Simulation summary

monoclinic (P21/c) ZrO2 with La on 6.25% of the cation sites and Ta on 6.25% of the cation sites, clamped to the polar phase's (001) plane at 0% biaxial strain, in its own lowest orientation, one quasi-random Zr28La2Ta2O64 cell by HSE06 on r2SCAN+rVV10 geometries (remark: not checked against measurements) -> highest occupied electronic level measured from that of the polar Pca2_1 film, with energies lined up at the anions -0.05 eV, E_CBM − E_CBM(polar Pca21 film), aligned at the anions -0.14 eV
polar Pca2₁ ZrO2 containing Y on 12.5% of cation sites together with compensating O-site vacancies on 3.12% of O sites, clamped to the polar phase's (001) plane at -2% biaxial strain, in its own lowest orientation, one quasi-random Zr28Y4O62 cell by HSE06 on r2SCAN+rVV10 geometries (remark: not checked against measurements; a more distorted form of the stress-free polar phase is lower) -> highest occupied electronic level measured from that of the polar Pca2_1 film, with energies lined up at the anions -0.10 eV, E_CBM − E_CBM(polar Pca21 film), aligned at the anions -0.15 eV